{"compound": "AlH₂(N(CH₃)₃)* → AlH₂* + N(CH₃)₃* on the Al-terminated Ni₂Al₃(101̄1) surface", "method": "RPBE//rev-vdW-DF2", "remark": "this method puts whole depositions too far uphill", "reaction energy (each species adsorbed separately) [eV]": 0.09}
{"compound": "a-Ta₂O₅ with 4.7 OH/nm²", "system": "reaction O-Zr(NEtMe)3* + H2O → O-Zr(NEtMe)2(OH)* + HNEtMe (co-reactant's ligand exchange; following O-H* + Zr(NEtMe)4 → O-Zr(NEtMe)3* + HNEtMe; the grafted Zr is bonded to one O and one OH of the surface), 1.27 nm² cell", "method": "r2SCAN+rVV10", "remark": "not checked against measurements; one patch of a glass that a learned potential made; other bonds change too", "reaction energy (from the separated reactants to the separated products) [eV]": -0.23, "reaction energy (from the separated reactants to the adsorbed products, before desorption) [eV]": -1.25, "desorption energy of the gaseous product [eV]": 1.02}